Simulation summary

PbHgCuLiTe4 (space group I-4); DFT (PBEsol); longitudinal sound velocity v_l (polycrystalline) 2.749 km s⁻¹; aggregate shear-wave velocity V_S 1.300 km s⁻¹; Debye temperature from elastic constants 137.9 K
WP4 (space group C2/m); DFT (PBEsol); longitudinal sound velocity v_l (polycrystalline) 6.723 km s⁻¹; aggregate shear-wave velocity V_S 3.966 km s⁻¹; Debye temperature from elastic constants 518.0 K
Zn2SnSe3S (space group Cm); DFT (PBEsol); longitudinal sound velocity v_l (polycrystalline) 3.588 km s⁻¹; aggregate shear-wave velocity V_S 2.069 km s⁻¹; Debye temperature from elastic constants 236.6 K
Ag3CdPt6 (space group Pm); r2SCAN meta-GGA; longitudinal sound velocity v_l (polycrystalline) 4.054 km s⁻¹; aggregate shear-wave velocity V_S 1.897 km s⁻¹; Debye temperature from elastic constants 252.3 K
MoCrLa2O8 (space group C2); r2SCAN meta-GGA (remark: doubtful); longitudinal sound velocity v_l (polycrystalline) 5.594 km s⁻¹; aggregate shear-wave velocity V_S 2.475 km s⁻¹; Debye temperature from elastic constants 347.5 K
Co5V (space group Cmmm); DFT (PBEsol) (remark: doubtful); longitudinal sound velocity v_l (polycrystalline) 6.643 km s⁻¹; aggregate shear-wave velocity V_S 3.712 km s⁻¹; Debye temperature from elastic constants 562.1 K
NiMnFe (space group I4mm); DFT (PBEsol) (remark: doubtful); longitudinal sound velocity v_l (polycrystalline) 6.597 km s⁻¹; aggregate shear-wave velocity V_S 3.789 km s⁻¹; Debye temperature from elastic constants 573.5 K
CuCo2Hf (space group P4/mmm); optPBE-vdW; longitudinal sound velocity v_l (polycrystalline) 4.958 km s⁻¹; aggregate shear-wave velocity V_S 2.674 km s⁻¹; Debye temperature from elastic constants 376.3 K
Al3Zn3SbAs2Se3 (space group Cm); DFT (PBEsol); longitudinal sound velocity v_l (polycrystalline) 4.797 km s⁻¹; aggregate shear-wave velocity V_S 2.635 km s⁻¹; Debye temperature from elastic constants 304.9 K
CdPtSn (space group F-43m); PET-MAD-S 1.6 (machine-learned potential); longitudinal sound velocity v_l (polycrystalline) 3.378 km s⁻¹; aggregate shear-wave velocity V_S 1.341 km s⁻¹; Debye temperature from elastic constants 162.1 K
InAu2Ca (space group Fm-3m); PET-OMAD-S (machine-learned potential); longitudinal sound velocity v_l (polycrystalline) 2.999 km s⁻¹; aggregate shear-wave velocity V_S 1.338 km s⁻¹; Debye temperature from elastic constants 164.2 K
L12 Ni3Ti; MEAM (force field); longitudinal sound velocity v_l (polycrystalline) 5.781 km s⁻¹; aggregate shear-wave velocity V_S 3.067 km s⁻¹; Debye temperature from elastic constants 450.5 K
RuMn5 (space group Cmmm); DFT (PBEsol) (remark: doubtful); longitudinal sound velocity v_l (polycrystalline) 6.057 km s⁻¹; aggregate shear-wave velocity V_S 3.601 km s⁻¹; Debye temperature from elastic constants 528.1 K
Ag3AsSe4 (space group P-43m); PET-OMAD-S (machine-learned potential); longitudinal sound velocity v_l (polycrystalline) 3.421 km s⁻¹; aggregate shear-wave velocity V_S 1.350 km s⁻¹; Debye temperature from elastic constants 155.2 K
Au8Pd2CaSr (space group Imm2); r2SCAN meta-GGA; longitudinal sound velocity v_l (polycrystalline) 3.541 km s⁻¹; aggregate shear-wave velocity V_S 1.698 km s⁻¹; Debye temperature from elastic constants 208.1 K
PbMn4Sr2Ge3 (space group Amm2); r2SCAN meta-GGA (remark: doubtful: it relaxed to a cell whose proportions differ from the given one's by over 8%); longitudinal sound velocity v_l (polycrystalline) 4.075 km s⁻¹; aggregate shear-wave velocity V_S 2.421 km s⁻¹; Debye temperature from elastic constants 283.1 K